At the r²SCAN level, InLa$_{3}$NiS$_{7}$ (10$\bar{1}$0) in P6$_{3}$ (outermost layer S, subsurface S and La) shows a Ni magnetic moment (topmost sites, within atomic spheres) of 1.39 μB.
At the r²SCAN level, Fe$_{3}$GeSn (01$\bar{1}$2) in R$\bar{3}$m (outermost layer FeGe, subsurface 2 Fe) shows a Fe magnetic moment (topmost sites, within atomic spheres) of 2.81 μB.
According to r²SCAN, Al$_{3}$Co$_{2}$Fe (100) in P4/mmm (outermost layer a half-occupied layer of Al, subsurface FeCo$_{2}$) has a Fe magnetic moment (topmost sites, within atomic spheres) of 2.65 μB.
According to r²SCAN, Ag$_{2}$Ba$_{2}$CoO$_{2}$Se$_{2}$ (105) in I4/mmm (outermost layer a half-occupied layer of O, subsurface Ag) has a Co magnetic moment (topmost sites, within atomic spheres) of 2.18 μB.
At the r²SCAN level, the (0001) surface of V5Ge3 in P63/mcm (ending in half a plane of V over V3Ge3) shows a V magnetic moment (topmost sites, within atomic spheres) of 1.73 μB.
According to r²SCAN+rVV10, Ag$_{2}$CrTe$_{4}$ (101) in Imma (outermost layer a half-occupied layer of Cr, subsurface Ag) has a Cr magnetic moment (topmost sites, within atomic spheres) of 2.35 μB.
According to r²SCAN, ErSiTi (001) in P4/nmm (outermost layer Er, subsurface Si) (remark: 4f moments left out) has a Ti magnetic moment (topmost sites, within atomic spheres) of 0.63 μB.
According to r²SCAN+rVV10, C$_{8}$H$_{24}$F$_{6}$N$_{7}$NiP (010) in P$\bar{1}$ (outermost layer 2 H, subsurface H and C$_{3}$H) has a Ni magnetic moment (topmost sites, within atomic spheres) of 1.59 μB.